Simulation summary

formula; system; functional; remark; result
gaseous ZrCl4(PH3); name: tetrachloro(phosphine)zirconium; ωB97X-D3(BJ); -; "shortest centre–ligand Zr–Cl bond distance 2.336 Å; maximum centre-to-ligand Zr–Cl distance 2.346 Å; r(Zr-P) 2.802 Å; min ∠Cl-Zr-Cl 100 °; widest angle at zirconium between two Zr–Cl bonds 117 °; minimum Cl-Zr-P angle 79 °"
wurtzite Al₀.₈₃Sc₀.₁₇N with oxygen substituted on 6.25% of anion sites and a compensating cation-vacancy concentration of 2.08% of cation sites; cell and ions relaxed to zero stress, single Al₃₉Sc₈N₄₅O₃ SQS cell; r2SCAN+rVV10; this method missed its lab check; "optical dielectric constant normal to the c-axis 4.47; ε∞ (E ∥ c) 4.72"